First-principles data

At the DFT-LDA level, Ba2Sc2O5 in Ima2 (compare: mixture) shows a volume in the local-density approximation of 15.46 A^3/atom and a LDA-calculated formation enthalpy ΔH_f at 0 K of -3.485 eV atom⁻¹.

At the DFT-LDA level, SrYS2 in R-3m (compare: mixture) shows a volume in the local-density approximation of 22.27 A^3/atom and a LDA-calculated formation enthalpy ΔH_f at 0 K of -2.238 eV atom⁻¹.

According to DFT-LDA, Au3P2 in R-3m (compare: mixture) has a volume in the local-density approximation of 18.66 A^3/atom and a LDA-calculated formation enthalpy ΔH_f at 0 K of -0.091 eV atom⁻¹.

At the DFT-LDA level, Ag3Te2 in P4/nmm (compare: mixture) shows a volume in the local-density approximation of 23.30 A^3/atom and a LDA-calculated formation enthalpy ΔH_f at 0 K of 0.046 eV atom⁻¹.

At the DFT-LDA level, Ti3Ta2Ga2C4 in R-3m (compare: mixture) shows a volume in the local-density approximation of 12.13 A^3/atom and a LDA-calculated formation enthalpy ΔH_f at 0 K of -0.770 eV atom⁻¹.